Computed values

Formula & Space group & Case & Functional & Remark & Highest zone-center phonon [cm-1] & expt. \\
\hline
TlZnSr$_4$ & #123 & - & HSE12s & without LO-TO splitting & 115 & - \\
β-beryllium oxide & - & uniaxial [110] strain of +2% & PET-MAD-S 1.6 (machine-learned potential) & without LO-TO splitting & 988 & unstrained BeO (bromellite, P63mc): highest zone-centre phonon 1097 cm⁻¹ (Raman) \\
ordered Cd$_{0.4}$Zn$_{0.6}$Te & #119 & sheared by +3.6% between the [100] and [001] axes & HSE & without LO-TO splitting & 191 & - \\
Zr2Bi & I4/mmm & - & HSE & without LO-TO splitting & 264 & - \\